clean TiN (100) facet, reaction [C5H7O2]* + Mo(NMe2)4 → NMe2* + [C5H7O2]Mo(NMe2)3* (Mo(NMe2)4 = tetrakis(dimethylamido)molybdenum) at a full inhibitor layer of acetylacetone (enol) (bound by Hacac → C5H7O2* + ½ H2; 3.4 per nm²), less one molecule per cell,, 1.78 nm² supercell | r2SCAN+rVV10 (remark: not checked against measurements; other bonds change too) | ΔEr for forming the adsorbed products from the non-interacting reactants 0.11 eV
a-Al2O3 on a-SiO2, O atom (bonded to 1 H at 0.98 Å and 2 Al at 1.76 to 1.92 Å; bonded to the added H; 5.6 Å into the amorphous Al2O3 from the interface) at interstitial H (charge +1; 5.1 Å into the amorphous Al2O3 from the interface) in a stack | HSE06 ΔSCF (remark: atoms' shifts narrowly missed their lab check; one small model of the interface; includes a wider rearrangement of the stack) | core-level shift (CLS) of O 1s from its mean binding energy inside the pristine (defect-free) amorphous Al2O3 1.40 eV
hafnon (HfO4Si), hafnium vacancy defect, charge +1, spin 1/2, about C1 symmetry, nucleus: Hf with 8 O at 2.09 to 2.28 Å, 4.56 Å from the atom with the most spin | DD-PBE0 on HSE06 geometries (remark: the state is in doubt; the isotropic part lacks core polarization) | A_iso(¹⁷⁷Hf) -1.12 MHz | axial part (A∥ − A_iso)/2 of the ¹⁷⁷Hf hyperfine tensor 0.05 MHz
isolated neutral S–W diatomic system, lowest-energy state found, classical scattering from the repulsive branch, as a function of c.m. collision energy | scalar-relativistic PBE0 (remark: not checked against measurements) | momentum-transport cross section for collisions at 100 eV 4.04 Å² | momentum-transport cross section for collisions at 300 eV 2.51 Å² | momentum-transport cross section for collisions at 1000 eV 1.33 Å² | momentum-transport cross section for collisions at 3000 eV 0.683 Å²